First-principles data

With HSE, we obtain for V_Ge near the fully strained Si0.5Ge0.5/Si(001) heterointerface (2.1 Å from interface 1 on the Si0.5Ge0.5 side, site with 4 Si neighbors) (remark: one site in one model; shallow levels aren't counted; a nearby site is lower; a lower state of another sort isn't counted) a q(E_F = E_VBM), Si0.5Ge0.5 of 0.00 e and a q(E_F = E_CBM), Si0.5Ge0.5 of -2 e. Calculations on a Si vacancy near the interface of SiO2 on relaxed Si0.5Ge0.5(001) (1.8 Å into the Si0.5Ge0.5 from interface 2, at a site bonded to 1 Ge + 1 O + 2 Si) with HSE (remark: one site in one model; shallow levels aren't counted; the defect moves or rebonds away from this site; includes a wider rearrangement of the stack) yield a q(E_F = E_VBM), Si0.5Ge0.5 of 1 e and a q(E_F = E_CBM), Si0.5Ge0.5 of -2 e.